r²SCAN run on Cs3La3Te5S (No. 8) (remark: doubtful) finished: effective mass of electrons = 0.59 m0
GGA-PBEsol run on Cu2HgSiTeS3 (No. 8) (remark: doubtful: the gap is so narrow that the bands may be inverted) finished: effective mass of electrons = 0.11 m0